{"formula": "HfO4Zr", "sg": "Pc", "case": "nearest-neighbor W(Hf)–H(i) pair, polar orthorhombic phase, Hf and Zr in alternate (001) planes, charge 0, spin 1/2, about C1 symmetry, nucleus: W with 1 H at 1.65 Å and 7 O at 2.05 to 2.22 Å, part of the defect and with the most spin", "xc": "DD-PBE0 on HSE06 geometries", "site spin magnetisation (Voronoi-cell integration) [electrons]": 0.783}
{"formula": "hydroxylated m-HfO2(-111) with terminal and bridging OH coverages of 2.3 and 2.3 nm⁻²", "case": "O atom (in H3OSi; bonded to H and Si, and to Hf of the surface) of the adsorbed product of the step O-SiH2(NEt2)* + H2O → O-SiH2(OH)* + HNEt2 (earlier: SiH2(NEt2)2 binds at O-H and loses NEt2 as HNEt2), adsorbed at a surface density of 0.76 × 10¹⁴ per cm²", "xc": "HSE06 ΔSCF on r²SCAN+rVV10 geometries", "remark": "not checked against measurements; the product may have lower forms", "shift in O 1s core ionisation energy relative to oxygen attached to 2 H in H2O gas [eV]": -2.15}
{"formula": "MgSe8Zn7", "sg": "F-43m", "case": "Ge(Se), ordered alloy, 16e Wyckoff site, 4-fold Zn coordination, average bond length 2.47 Å", "xc": "DFT (r2SCAN)", "remark": "this charge state isn't settled", "germanium Bader net charge at a total defect charge of +2 [e]": 0.19, "germanium Bader net charge at a total defect charge of +1 [e]": -0.08}
{"formula": "(101) surface of α-cristobalite SiO2 with 4.9 Q³ silanols per nm²", "case": "reaction O-SiH(NMe2)2* + NH3 → O-Si(NH2)(NMe2)2* + H2 (co-reactant's ligand exchange; following O-H* + SiH(NMe2)3 → O-SiH(NMe2)2* + HNMe2; the grafted Si is bonded to one O of the surface), in-plane supercell area of 1.63 nm²", "xc": "r²SCAN+rVV10", "remark": "not checked against measurements; includes a rearrangement after desorption", "ΔE_des (gaseous product) [eV]": -0.39}